Simulation summary

According to r2SCAN meta-GGA, Mg₂Zn₂In in #127 has a formation energy per atom of -0.07 eV atom⁻¹.
At the r2SCAN+rVV10 level, La₂PdTe in #63 shows a formation energy per atom of -1.25 eV atom⁻¹.
At the r2SCAN meta-GGA level, Mg₃Ag₃Zn₂Ga in #189 shows a formation energy per atom of -0.09 eV atom⁻¹.
At the r2SCAN meta-GGA level, MgMnPd6 in I4mm shows a formation energy per atom of -0.41 eV atom⁻¹.
At the r2SCAN meta-GGA level, La12ZnAl3 in P4/mmm shows a formation energy per atom of -0.19 eV atom⁻¹.
At the r2SCAN meta-GGA level, Hf₂FeRh in #225 shows a formation energy per atom of -0.53 eV atom⁻¹.
According to r2SCAN meta-GGA, Ti₈In₄BN₃ in #164 has a formation energy per atom of -1.02 eV atom⁻¹.
At the r2SCAN+rVV10 level, Sc₃CI₅ in #2 shows a formation energy per atom of -1.31 eV atom⁻¹.
According to r2SCAN meta-GGA, Ca2Pd4Al3 in Cmce has a formation energy per atom of -0.84 eV atom⁻¹.
According to r2SCAN meta-GGA, SrCaLa₂Ru in #123 has a formation energy per atom of -0.14 eV atom⁻¹.
According to r2SCAN+U, Ce11O20 in P-1 has a formation energy per atom of -3.80 eV atom⁻¹.
At the r2SCAN+rVV10 level, K₂Ag₂SnS₄ in #13 shows a formation energy per atom of -0.78 eV atom⁻¹.